Crystal  System  Theory  Remark  Result
C54 TiSi2(001) / C11b WSi2(110) junction  listed from the bottom up, strained by up to 2.7%, close-packed rows parallel, with a the shortest axis and c the longest  r2SCAN  this method missed its lab check; an idealized interface  work of adhesion (WoA) at the bottom TiSi2/top WSi2 interface 4.29 J m⁻²
coincidence interface of Mo(110) with Ti(0001)  surface cell ratio 15:14, misorientation 0.4°, Ti strain ε1 = 1.4%, ε2 = -0.6%  r²SCAN+rVV10  the same calculation in r2SCAN missed its lab check; an idealized interface; the partner has distorted  interfacial work of adhesion 5.33 J m⁻²
fcc-Cu(111)/CrB-structured HfAl(001) heterointerface  stacking from bottom to top, 19:6 coincidence cell, strain ≤ 1.7%, close-packed rows rotated by 10° from one crystal to the next  RPBE  the same calculation in r2SCAN missed its lab check; an idealized interface  Cu/HfAl work of adhesion, Cu lower and HfAl upper 2.32 J m⁻²
coincidence interface of W(001) with TiN(001)  8:9 coincidence cell, rotation angle 45°, TiN strained by -0.2% and -0.2%  PBEsol  the same calculation in r2SCAN missed its lab check; an idealized interface; a lower structure may exist  interfacial work of adhesion 2.65 J m⁻²; work of separation, with each side retaining its own interfacial atoms 2.71 J m⁻²
coincidence interface of Mo(110) with Ti-terminated TiN(111)  14:13 coincidence cell, rotation angle 0.8°, TiN strained by 0.2% and -2.7%  r2SCAN  this method missed its lab check; an idealized interface  interfacial work of adhesion 5.09 J m⁻²
the L12 Al3Sc(111) / 3 atomic planes of Ta-terminated rock-salt TaN(111) / L12 Al3Sc(111) junction  listed from the bottom up, matched at 4:13:4 surface cells, strained by up to 2.1%, each crystal's close-packed rows turned from the last one's by 14° then 14°, the two leads aligned  r2SCAN  this method missed its lab check; an idealized interface  work of adhesion between TaN and upper Al3Sc 3.53 J m⁻²
the CsCl-type NiAl(110) / one sheet of 2H-MoS2 / CsCl-type NiAl(110) junction  listed from the bottom up, matched at 9:12:9 surface cells, strained by up to 1.7%, each crystal's close-packed rows turned from the last one's by 14° then 14°, taking the sheet's zigzag rows  vdW-DF-cx  the same calculation in r2SCAN missed its lab check; an idealized interface  work of adhesion (between the 2H-MoS2 and the upper NiAl) 0.79 J/m²
the hcp Ru(0001) / bcc Mo(001) junction  listed from the bottom up, matched at 5:3 surface cells, strained by up to 2.6%, each crystal's close-packed rows turned from the last one's by 14°  PBEsol  the same calculation in r2SCAN missed its lab check; an idealized interface; a lower structure may exist  Wa for Mo over Ru 5.03 J m⁻²
hcp Ru(0001) / C11b MoSi2(110) junction  bottom-up, matched 3:1 in-plane cells, ≤ 1.9% lattice strain, aligned close-packed directions  PBEsol  the same calculation in r2SCAN missed its lab check; an idealized interface  Ru/MoSi2 work of adhesion, Ru lower and MoSi2 upper 5.03 J m⁻²
bcc W(110)/Os2Al3-type Ru2Al3(110) interface  stacking from bottom to top, 13:3 coincidence cell, strain ≤ 2%, close-packed rows rotated by 1° from one crystal to the next  RPBE  the same calculation in r2SCAN missed its lab check; an idealized interface  W/Ru2Al3 work of adhesion, W lower and Ru2Al3 upper 3.81 J m⁻²
NiAl(110) (CsCl-type) / TaN(111) (rock-salt, 11 atomic layers, Ta-terminated) / NiAl(110) (CsCl-type) stack  lowest layer named first, shared in-plane supercell holding 8:11:8 surface cells, peak strain 2.4%, angle between close-packed rows across the lower interface 8°, across the upper 8°  r2SCAN  this method missed its lab check; an idealized interface; a layer is distorted or partly rebuilt; a lower structure may exist  work of adhesion between TaN and upper NiAl 4.05 J m⁻²
the fcc Cu(111) / 4 atomic planes of W2N (fcc metal with ordered N in half of its octahedral holes)(001) / fcc Cu(111) junction  listed from the bottom up, matched at 10:3:10 surface cells, strained by up to 1.4%, each crystal's close-packed rows turned from the last one's by 14° then 14°, the two leads twinned  PBEsol  the same calculation in r2SCAN missed its lab check; an idealized interface  work of adhesion per unit area of the upper Cu to the W2N 2.92 J m⁻²
the coincidence interface of Cu(111) with O-terminated α-quartz SiO2(0001)  matched at 4:1 surface cells, rotated by 0°, SiO2 strained by 2.8% and 2.8%  r2SCAN  this method missed its lab check; an idealized interface; the bare oxygen-rich face may have a lower form; the clean interface may be only metastable  interfacial work of adhesion 3.77 J m⁻²; work of separation, with each side retaining its own interfacial atoms 4.25 J m⁻²
fcc Cu(111) / Pd3Si-terminated Fe2P-type Pd2Si(0001) junction  stacking from bottom to top, 7:1 coincidence cell, strain ≤ 1.7%, close-packed rows rotated by 10° from one crystal to the next  r2SCAN  this method missed its lab check; an idealized interface  Cu/Pd2Si work of adhesion, Cu lower and Pd2Si upper 2.41 J m⁻²
fcc Rh(001) / 4 atomic planes of rock-salt TiN(001) / fcc Rh(001) junction  lowest layer named first, shared in-plane supercell holding 5:4:5 surface cells, peak strain 0.3%, angle between close-packed rows across the lower interface 27°, across the upper 27°  RPBE  the same calculation in r2SCAN missed its lab check; an idealized interface  work of adhesion per unit area of the upper Rh to the TiN 1.52 J m⁻²
the bcc W(110) / 3 atomic planes of Ta-terminated rock-salt TaN(111) / bcc W(110) junction  listed from the bottom up, matched at 6:5:6 surface cells, strained by up to 1.3%, each crystal's close-packed rows turned from the last one's by 19° then 19°  RPBE  the same calculation in r2SCAN missed its lab check; an idealized interface  work of adhesion per unit area of the upper W to the TaN 4.85 J m⁻²